Calculated properties

With MACE-MPA-0 (machine-learned potential), we obtain for Sr2ScAuO6 [Fm-3m] a polycrystalline shear modulus in the Voigt-Reuss-Hill approximation of 70.29 GPa, a Hill-averaged Young's modulus of 180.7 GPa, a single-crystal elastic constant C11 of 270.1 GPa, a single-crystal elastic constant C12 of 75.27 GPa, a single-crystal elastic constant C44 of 56.37 GPa and a Poisson's ratio νH in the Hill approximation of 0.285.
With PET-OMat-S (machine-learned potential), we obtain for CuAgHgGeS3Te [P1] a polycrystalline shear modulus in the Voigt-Reuss-Hill approximation of 19.10 GPa, a Hill-averaged Young's modulus of 50.74 GPa, a maximum phonon frequency at Γ (simulation cell) of 331.0 cm-1, a mixing energy relative to Ag2HgGeS3Te and Cu2HgGeS3Te in the Cm structure of -0.397 meV atom⁻¹, a Poisson's ratio νH in the Hill approximation of 0.329 and a longitudinal sound velocity vl (polycrystalline) of 3.601 km/s.
With MACE-MPA-0 (machine-learned potential), we obtain for Ca2CN2O [R-3m] a polycrystalline shear modulus in the Voigt-Reuss-Hill approximation of 25.78 GPa, a Hill-averaged Young's modulus of 69.12 GPa, a single-crystal elastic constant C11 of 106.8 GPa, a single-crystal elastic constant C12 of 45.04 GPa, a single-crystal elastic constant C13 of 46.77 GPa and a single-crystal elastic constant C33 of 175.6 GPa.
Calculations on Hf2ZrTa3Cu2 [I4mm] with PET-OMat-S (machine-learned potential) yield a polycrystalline shear modulus in the Voigt-Reuss-Hill approximation of 57.67 GPa, a Hill-averaged Young's modulus of 152.3 GPa, a maximum phonon frequency at Γ (simulation cell) of 197.1 cm-1, a mixing energy relative to HfZr2Cu and HfTa2Cu in the P4/mmm structure of 16.86 meV atom⁻¹ and a Poisson's ratio νH in the Hill approximation of 0.321.
With PET-OMAD-S+D3(BJ) (machine-learned potential), we obtain for In4NPAs2 [I-4] a polycrystalline shear modulus in the Voigt-Reuss-Hill approximation of 31.26 GPa, a Hill-averaged Young's modulus of 82.27 GPa, a single-crystal elastic constant C11 of 102.8 GPa, a single-crystal elastic constant C12 of 60.49 GPa, a single-crystal elastic constant C13 of 61.60 GPa and a single-crystal elastic constant C33 of 98.28 GPa.
With PET-OMat-S (machine-learned potential), we obtain for Sc3Te2S2 [C2/m] a polycrystalline shear modulus in the Voigt-Reuss-Hill approximation of 32.41 GPa, a Hill-averaged Young's modulus of 81.29 GPa, a Poisson's ratio νH in the Hill approximation of 0.254, a longitudinal sound velocity vl (polycrystalline) of 4.665 km/s, a transverse elastic wave velocity in the polycrystal of 2.679 km/s and a θD from elastic constants of 307.7 K.
Calculations on GdTeCl [P4/nmm] with SevenNet-l3i5 (machine-learned potential) yield a polycrystalline shear modulus in the Voigt-Reuss-Hill approximation of 21.38 GPa, a Hill-averaged Young's modulus of 57.29 GPa, a single-crystal elastic constant C11 of 78.53 GPa, a single-crystal elastic constant C12 of 52.35 GPa, a single-crystal elastic constant C13 of 42.84 GPa and a single-crystal elastic constant C33 of 103.8 GPa.
With PET-MAD-S 1.6 (machine-learned potential), we obtain for Mo5Al [Cmmm] a polycrystalline shear modulus in the Voigt-Reuss-Hill approximation of 79.18 GPa, a Hill-averaged Young's modulus of 208.5 GPa, a Poisson's ratio νH in the Hill approximation of 0.317, a longitudinal sound velocity vl (polycrystalline) of 5.703 km/s, a transverse elastic wave velocity in the polycrystal of 2.953 km/s and a θD from elastic constants of 395.2 K.